Calculated properties

Calculations on FeCo$_{5}$Ga$_{2}$ (space group #123) with revTPSS yield a density of 9.15 g/cm³ and a states at Fermi level of 0.66 per eV per atom.

Calculations on ScIn$_{2}$S$_{4}$ (space group #12) with r²SCAN yield a volume of 23.1 Å³/atom.